At the r2SCAN+rVV10 level, P-3m1 HfTe2(0001) on P-3m1 CaMg2Bi2(0001) (remark: this method failed a lab check: work of separation) shows an interface separation energy of 0.429 J/m².
At the r2SCAN+rVV10 level, an I-42d ZnGeP2(100)/F-43m BeSe(110) stack shows an interface separation energy of 0.385 J/m², a shortest film–substrate distance of 2.04 Å and an interfacial dipole of -0.827 eV.
According to r2SCAN+rVV10, a Cmc21 BaZnF4(010)/Pm-3m BaSnO3(110) stack has an interface separation energy of 0.952 J/m², a shortest film–substrate distance of 2.55 Å and an interfacial dipole of -0.755 eV.
According to r2SCAN+rVV10, an I41/amd Sn(100)/R-3m KPrO2(0001) stack has a shortest film–substrate distance of 3.71 Å and an interfacial dipole of 2.29 eV.
According to HSE06+SOC, the InGaAs (In content 25%)/GaAsSb (Sb content 12.5%) heterojunction, pseudomorphic on GaAs(001) has a conduction band offset E_c(GaAs0.875Sb0.125) − E_c(In0.25Ga0.75As) of 0.209 eV, a valence band offset E_v(In0.25Ga0.75As) − E_v(GaAs0.875Sb0.125) of -0.102 eV, a calculated bandgap of In0.25Ga0.75As of 0.950 eV and a calculated bandgap of GaAs0.875Sb0.125 of 1.06 eV.
At the r2SCAN+rVV10 with HSE06 band edges level, Fm-3m SrSe(100) on P42/mnm GeO2(100) shows a valence band offset E_v(SrSe) − E_v(GeO2) of 2.24 eV and a conduction band offset E_c(SrSe) − E_c(GeO2) of 1.43 eV.
According to r2SCAN+rVV10 with HSE06 band edges, Cmcm Ta3N5(001) on R-3m RbLuS2(0001) has a valence band offset E_v(Ta3N5) − E_v(RbLuS2) of -1.93 eV and a conduction band offset E_c(Ta3N5) − E_c(RbLuS2) of -2.93 eV.
At the r2SCAN+rVV10 level, a Fm-3m Cu(110)/Pm-3m Na3OCl(110) stack (remark: this method failed a lab check: work of separation) shows an interface separation energy of 1.12 J/m².
At the r2SCAN+rVV10 level, a R-3m Cs2O(0001)/F-43m InP(110) stack, coincidence cell 3 shows an interface separation energy of 0.323 J/m², a shortest film–substrate distance of 3.55 Å and an interfacial dipole of -2.17 eV.
At the HSE06+SOC level, the Ge/SiGe (Ge content 68.75%) heterojunction, pseudomorphic on Si0.75Ge0.25(001) shows a conduction band offset E_c(Si0.3125Ge0.6875) − E_c(Ge) of -0.146 eV, a valence band offset E_v(Ge) − E_v(Si0.3125Ge0.6875) of 0.334 eV, a calculated bandgap of Ge of 0.583 eV and a calculated bandgap of Si0.3125Ge0.6875 of 0.771 eV.
At the r2SCAN+rVV10 level, Al3Sc(111) deposited on Al2O3(01−12) (corundum structure) shows an equilibrium interfacial distance d_0 of 1.95 Å.
At the r2SCAN+rVV10 with HSE06 band edges level, the Pm-3m TbMg(100)/Pnma YCuS2(101) interface (remark: this method failed a lab check: a barrier's change between two metals on one substrate; 4f levels left out) shows an electron Schottky barrier of 0.357 eV and a hole Schottky barrier of 2.29 eV.
According to r2SCAN+rVV10, a R-3 CrGeTe3(0001)/Fd-3m Ge(111) stack has an interface separation energy of 0.636 J/m², a shortest film–substrate distance of 3.32 Å and an interfacial dipole of -0.328 eV.
According to r2SCAN+rVV10 with HSE06 band edges, CaFI on PtSSe has a conduction band offset E_c(CaFI) − E_c(PtSSe) of 2.08 eV.
According to r2SCAN+rVV10, an I41/amd ZrSiO4(100)/P212121 KAs(010) stack has an interface separation energy of 0.304 J/m², a shortest film–substrate distance of 2.63 Å and an interfacial dipole of 1.08 eV.
According to r2SCAN meta-GGA, ZnSe(110) contacted by Y3Si5 has a specific interfacial energy of -0.505 J/m².
At the r2SCAN+rVV10 level, a C2/c SrGeO3(10-1)/Pnma GeSe(100) stack shows an interface separation energy of 0.350 J/m², a shortest film–substrate distance of 2.05 Å and an interfacial dipole of -0.536 eV.
According to r2SCAN+rVV10, a Pnma AlO2H(100)/F-43m DyNiSb(100) stack has an interface separation energy of 0.886 J/m², a shortest film–substrate distance of 1.89 Å and an interfacial dipole of -1.43 eV.
According to r2SCAN+rVV10, a P-43m Cu3NbSe4(110)/Fm-3m RbCl(100) stack, coincidence cell 2 has an interface separation energy of 0.491 J/m², a shortest film–substrate distance of 2.22 Å and an interfacial dipole of 1.17 eV.
According to r2SCAN+rVV10, a P63/mmc BN(0001)/P4/nmm PrOI(001) stack has an interface separation energy of 0.259 J/m², a shortest film–substrate distance of 3.66 Å and an interfacial dipole of -0.103 eV.
At the r2SCAN+rVV10 with HSE06 band edges level, P63mc AlN(11-20) on Cmc21 Si2N2O(110) shows a valence band offset E_v(AlN) − E_v(Si2N2O) of 0.710 eV and a conduction band offset E_c(AlN) − E_c(Si2N2O) of -0.296 eV.
At the r2SCAN meta-GGA level, Ti3Be deposited on a-Al2O3 (remark: a learned potential made the glass; this method failed a lab check: effective work function on HfO₂) shows an EWF of 3.86 eV.
According to r2SCAN+rVV10, an I-43d Sc4C3(100)/Fm-3m SrO(100) stack has an interface separation energy of 1.03 J/m², a shortest film–substrate distance of 2.12 Å and an interfacial dipole of 2.03 eV.
At the r2SCAN+rVV10 level, a Fm-3m Xe(100)/Fd-3m Ge(100) stack shows an interface separation energy of 0.160 J/m², a shortest film–substrate distance of 3.83 Å and an interfacial dipole of -0.317 eV.